First-principles data

amorphous In-Ga oxide (In:Ga = 1:1), O atom (bonded to 3 In and 1 Ga at 1.88 to 2.36 Å), defect-free, quenched sample 3
functional: HSE06 on r2SCAN geometries
remark: such values missed their lab check; a learned potential made the glass
C_Q(¹⁷O): -2.26 MHz

amorphous InGaZnO4 of low density (4.75 g/cm³), O atom (bonded to 2 In and 2 Zn at 2.00 to 2.15 Å), defect-free, quenched sample 6
functional: LAK on r2SCAN geometries
remark: such values missed their lab check; a learned potential made the glass
C_Q(¹⁷O): -2.67 MHz

amorphous multicomponent oxide with In, Ga and Zn cations in a mole ratio of 1:1:2, O atom (bonded to 1 In, 1 Ga and 1 Zn at 1.86 to 2.23 Å), no defects, quench #1
functional: r2SCAN with semicore states
remark: such values missed their lab check; a learned potential made the glass
C_Q(¹⁷O): 4.96 MHz

amorphous indium-zinc oxide (1:1 In:Zn), O atom (bonded to 3 In and 1 Zn at 2.05 to 2.28 Å), no defects, quench #4
functional: r2SCAN
remark: such values missed their lab check; a learned potential made the glass
C_Q(¹⁷O): -1.37 MHz
EFG asymmetry parameter η: 0.73

amorphous multicomponent oxide with In, Ga and Zn cations in a mole ratio of 4:2:3, O atom (bonded to 2 In and 1 Ga; 3.22 Å from the defect) at interstitial H (charge -1; as a hydroxyl; nearest metals Ga at 2.4 Å, Zn at 2.6 Å, Zn at 2.8 Å, In at 2.9 Å and Ga at 3.0 Å)
functional: HSE06 on r2SCAN geometries
remark: such values missed their lab check; a learned potential made the glass; metals trap two of the electrons, and in HSE06 such forms are almost never as stable as charge +1
C_Q(¹⁷O): 4.88 MHz

amorphous multicomponent oxide with In, Ga and Zn cations in a mole ratio of 2:1:1, O atom (bonded to 2 In, 1 Ga and 1 Zn; 3.92 Å from the defect) at an O vacancy (charge +2; the missing O was bonded to 2 In and 1 Zn; nearest metals In at 2.5 Å, In at 2.5 Å, Zn at 2.6 Å, Ga at 2.7 Å and Ga at 3.4 Å)
functional: HSE06 on r2SCAN geometries
remark: such values missed their lab check; a learned potential made the glass
C_Q(¹⁷O): -1.57 MHz

amorphous In-Ga oxide (In:Ga = 3:1), O atom (bonded to 3 In and 1 Ga at 1.88 to 2.20 Å), defect-free, quenched sample 3
functional: HSE06 on r2SCAN geometries
remark: such values missed their lab check; a learned potential made the glass
C_Q(¹⁷O): 3.03 MHz

amorphous In-Ga-Zn oxide (In:Ga:Zn = 2:2:1), O atom (of a hydroxyl; neighbours Zn at 2.00 Å (which has 4 O), Ga at 2.01 Å (6 O), In at 2.31 Å (6 O); H at 0.975 Å; 0.98 Å from the defect) at interstitial H (charge -1; as a hydroxyl; nearest metals Ga at 2.4 Å, In at 2.4 Å, Zn at 2.5 Å, Zn at 2.7 Å and In at 3.1 Å)
functional: r2SCAN
remark: such values missed their lab check; a learned potential made the glass; metals trap two of the electrons, and in HSE06 such forms are almost never as stable as charge +1; includes a lasting rearrangement of the glass
C_Q(¹⁷O): -5.36 MHz
EFG asymmetry parameter η: 0.33